- Ca2ZnNi2 (Immm): PET-OMat-S (machine-learned potential) lowest Γ-point phonon frequency excluding acoustic modes (imaginary reported as negative) 116.6 cm⁻¹
- Li2CsI3 (P-4m2), at 4 GPa: AM05 lowest Γ-point phonon frequency excluding acoustic modes (imaginary reported as negative) 30.61 cm⁻¹, ⟨ε_∞⟩ 3.685, long-wavelength refractive index n_∞ averaged over polarisation directions 1.919, signed birefringence (n_ε − n_ω) 0.002
- D022 NbAl3, -2.4% biaxial strain in the (110) plane: LDA lowest Γ-point phonon frequency excluding acoustic modes (imaginary reported as negative) 187.4 cm⁻¹
- L12 Pd3Cu: MACE-MPA-0 (machine-learned potential) lowest Γ-point phonon frequency excluding acoustic modes (imaginary reported as negative) 132.1 cm⁻¹
- ordered SnS1.5Te0.5 (P-3m1), +1% biaxial strain in the (0001) plane: r2SCAN+D3(BJ) lowest Γ-point phonon frequency excluding acoustic modes (imaginary reported as negative) 63.87 cm⁻¹
- Fe2Al3Ga (C2), +0.5% biaxial strain in the (001) plane: PBEsol lowest Γ-point phonon frequency excluding acoustic modes (imaginary reported as negative) 110.0 cm⁻¹
- RuPt5 (Cmmm): HSE06 lowest Γ-point phonon frequency excluding acoustic modes (imaginary reported as negative) 95.48 cm⁻¹
- TiCu3In2 (P4/mmm): PBEsol lowest Γ-point phonon frequency excluding acoustic modes (imaginary reported as negative) 69.67 cm⁻¹
- PbBrI (C2/m): r2SCAN+rVV10 lowest Γ-point phonon frequency excluding acoustic modes (imaginary reported as negative) 21.71 cm⁻¹
- Ga3B4P7 (I-4m2): HSE06 lowest Γ-point phonon frequency excluding acoustic modes (imaginary reported as negative) 86.14 cm⁻¹
- Th3S3H3IBr2 (Cm): rVV10 lowest Γ-point phonon frequency excluding acoustic modes (imaginary reported as negative) 58.65 cm⁻¹
- CaHAs (Pnma): r2SCAN lowest Γ-point phonon frequency excluding acoustic modes (imaginary reported as negative) 76.05 cm⁻¹